{"compound": "CrFe₅Si₂", "space_group": "I4/mmm, No. 139", "system": "on the lattice of CrFe5Al2", "method": "PBEsol+DMFT", "maximum dynamically screened moment of a d shell in the paramagnetic state [μB]": 2.047, "largest equal-time local magnetic moment of any d shell [μB]": 2.480}
{"compound": "Pb3As2O8", "space_group": "C2/m", "system": "on the lattice of Pb3P2O8", "method": "rev-vdW-DF2", "remark": "doubtful: it relaxed to a cell whose proportions differ from the given one's by over 8%", "CBM effective mass [mₑ]": 0.59}
{"compound": "GdY₂Ag₃In₃", "space_group": "Amm2, No. 38", "method": "r2SCAN meta-GGA", "electronic density of states near the Fermi level (within about 0.2 eV) [states/eV per atom]": 0.404, "degree of spin polarisation around EF [%]": -7.01, "largest on-site spin moment [μB]": 6.871}
{"compound": "Al2TeO6", "space_group": "P-31m", "system": "+3% biaxial strain in the (11-20) plane", "method": "SCAN", "CBM effective mass [mₑ]": 0.31}
{"compound": "Rb₂LiGaF₆", "space_group": "Fm3̄m, No. 225", "method": "DFT (PBEsol)", "calculated minimum vertical band gap [eV]": 6.309}
{"compound": "CaInBr₃", "space_group": "R3m, No. 160", "method": "QSGW", "calculated minimum vertical band gap [eV]": 6.328}
{"compound": "Y2C3N6", "space_group": "C2/m", "system": "+1.2% biaxial strain in the (001) plane", "method": "SCAN", "CBM effective mass [mₑ]": 0.80}
{"compound": "Sr₄BaS₅", "space_group": "I4/mmm, No. 139", "method": "DFT-LDA", "CBM effective mass [mₑ]": 0.41}
{"compound": "CaMn₂O₅", "space_group": "Pmmn, No. 59", "system": "+3% uniaxial strain along [001]", "method": "DFT (PBEsol)", "mean atomic volume [Å³/atom]": 10.5}
{"compound": "MnAl", "space_group": "Pm3̄m, No. 221", "system": "+1% biaxial strain in the (110) plane, other dimensions held", "method": "PBEsol+DMFT", "maximum dynamically screened moment of a d shell in the paramagnetic state [μB]": 2.546, "largest equal-time local magnetic moment of any d shell [μB]": 2.951}
{"compound": "Na₂ScBiSe₂S₂", "space_group": "P2/m, No. 10", "system": "+1% biaxial strain in the (001) plane", "method": "HSE06 hybrid DFT", "mean atomic volume [Å³/atom]": 23.9}
{"compound": "Mg2Cd3Te5", "space_group": "I-4m2", "method": "HSE06 hybrid DFT", "density [g cm⁻³]": 4.901, "mean nearest-neighbour distance [Å]": 2.816, "unit cell dimension a [Å]": 4.618, "cell parameter along the c axis [Å]": 32.53, "mean Te-site bond distance (CN = 4) [Å]": 2.825}
{"compound": "Na₂HfF₆", "space_group": "Immm, No. 71", "method": "r2SCAN meta-GGA", "CBM effective mass [mₑ]": 4.25}
{"compound": "Li₂CdPbO₄", "space_group": "Imma, No. 74", "system": "Imma order with 46% unlike pairs", "method": "SevenNet-l3i5 (machine-learned potential)", "relative energy vs. P2/m ordering [meV per atom]": 6.876}
{"compound": "LaLuCu₂Ni₂", "space_group": "P3̄m1, No. 164", "system": "on the lattice of LaScCu2Ni2", "method": "r2SCAN meta-GGA", "calculated E_gap [eV]": 0.00}
{"compound": "Cu₂TiN₂", "space_group": "P3̄m1, No. 164", "method": "HSE06 hybrid DFT", "E_f [eV atom⁻¹]": -0.40}
{"compound": "CrC2", "space_group": "P6/mmm", "system": "on the lattice of CrB2", "method": "LDA (VWN)", "electronic density of states near the Fermi level (within about 0.2 eV) [states/eV per atom]": 0.741, "mean magnitude of the group velocity on the Fermi surface [10⁵ m/s]": 4.069, "degree of spin polarisation around EF [%]": 34.70, "largest on-site spin moment [μB]": 1.738}
{"compound": "GaBiS4", "space_group": "Cmmm", "method": "WC", "electronic density of states near the Fermi level (within about 0.2 eV) [states/eV per atom]": 0.723}
{"compound": "TiTe₃", "space_group": "P4/mmm, No. 123", "system": "+2% biaxial strain in the (110) plane", "method": "r2SCAN meta-GGA", "mean atomic volume [Å³/atom]": 29.9}
{"compound": "Sn₄C₂TeSe", "space_group": "P6̄m2, No. 187", "method": "DFT-LDA", "electronic density of states near the Fermi level (within about 0.2 eV) [states/eV per atom]": 0.388}
{"compound": "Ba₂YAgO₄", "space_group": "P4/mmm, No. 123", "method": "HSE06+BSE", "electron–hole binding energy of the lowest direct excitonic state [eV]": 0.713, "lowest optically allowed excitonic transition energy [eV]": 2.776, "n at 589 nm including e–h interaction": 2.225}
{"compound": "Sc₂OsPd", "space_group": "P4/mmm, No. 123", "method": "DFT (PBEsol)", "elastic stiffness c33 [GPa]": 215.5, "elastic stiffness c44 [GPa]": 63.89, "Poisson's ratio from the Hill-averaged bulk and shear moduli": 0.306, "longitudinal wave velocity of the polycrystalline aggregate [km/s]": 4.967, "shear sound speed (polycrystalline) [km/s]": 2.627, "θD^el [K]": 342.5}
{"compound": "Ru₂CuAl", "space_group": "P4/mmm, No. 123", "method": "vdW-DF-C09", "electronic density of states near the Fermi level (within about 0.2 eV) [states/eV per atom]": 0.842, "mean magnitude of the group velocity on the Fermi surface [10⁵ m/s]": 3.843, "VRH shear modulus G [GPa]": 113.3, "aggregate Young's modulus Y (VRH) [GPa]": 292.6, "elastic stiffness c11 [GPa]": 437.8, "elastic stiffness c12 [GPa]": 73.00}
{"compound": "CrMoFe₂As₄", "space_group": "Pm, No. 6", "method": "PBEsol+DMFT", "maximum dynamically screened moment of a d shell in the paramagnetic state [μB]": 2.440, "largest equal-time local magnetic moment of any d shell [μB]": 2.962}